First-principles data

pristine TiN (100) facet, Si atom (in C3H9Si; bonded to 3 C, and to N of the surface) of reacted SiMe3Cl (split into C3H9Si (on N and Ti) and Cl (on Ti)), coverage 0.86 × 10¹⁴ cm⁻²
functional: PBEsol ΔSCF on r2SCAN+rVV10 geometries
remark: not checked against measurements; other products may be lower
binding-energy shift ΔE_B of the Si 2p3/2 level from that of Si bound to 3 C and Cl in gaseous (CH3)3SiCl after addition of the adsorbate-free surface's work function φ: -2.54 eV

pristine RuAl (110) facet, Si atom (bonded to 2 H and 2 Cl) of intact adsorbed SiH2Cl2, coverage 1.00 × 10¹⁴ cm⁻²
functional: RPBE ΔSCF on r2SCAN+rVV10 geometries
remark: not checked against measurements; at best metastable, as a reacted form is lower
E_B(Si 2p3/2) + Φ(adsorbate-free surface) − E_B(Si 2p3/2, Si bonded to 2 H and 2 Cl in SiH2Cl2 gas): -1.82 eV

adsorbate-free Cu (111) facet, Si atom (bonded to 3 H and N, and to 3 Cu of the surface; one of 2 alike) of intact adsorbed trisilylamine, coverage 1.14 × 10¹⁴ cm⁻²
functional: RPBE ΔSCF on r2SCAN+rVV10 geometries
remark: not checked against measurements
ΔE_B(Si 2p3/2) relative to Si bound to 3 H and N in gaseous SiH3(NSi2H6), after adding the work function Φ of the adsorbate-free surface: -1.66 eV

hydroxylated m-HfO2(-111) slab with 2.3 singly coordinated and 2.3 bridge-bonded OH groups per nm² of surface, Si atom (bonded to H and 3 N) of intact adsorbed SiH(NMe2)3, coverage 0.76 × 10¹⁴ cm⁻²
functional: HSE06 ΔSCF on r2SCAN+rVV10 geometries
remark: not checked against measurements
core-level Si 2p3/2 binding-energy shift (relative to Si bonded to H and 3 N in gaseous SiH(NMe2)3): 0.39 eV